{"compound": "aluminum-doped zinc blende Ga0.75Sc0.25N, 16.7 at.% on the cation sublattice", "system": "zero pressure, one Ga28Sc12Al8N48 SQS", "method": "PBEsol", "remark": "not checked against measurements", "ΔE relative to wurtzite [meV per formula unit]": 49.9}